Computed values

Compound & Space group & Functional & Result \\
\hline
iron tungsten chloride FeWCl$_{7}$ & Ama2, no. 40 & a test of r2SCAN+rVV10's magnetic order (no splitting calculated) & average altermagnetic spin splitting (HSE06) 0.000 eV \\
Ca-Pd-Zn compound Ca$_{6}$Pd$_{2}$Zn & P$\bar{6}$2m, no. 189 & DFT (PBEsol) & volume per atom 27 Å3/atom \\
tantalum vanadium oxide Ta$_{2}$VO$_{3}$ & Imma, no. 74 & DFT (PBE) & volume per atom 12 Å3/atom \\
thulium aluminum fluoride TmAlF$_{6}$ & Imma, no. 74 & DFT (PBE) & density ρ 3.38 g/cm³; energy above the convex hull of competing phases 7 meV/atom \\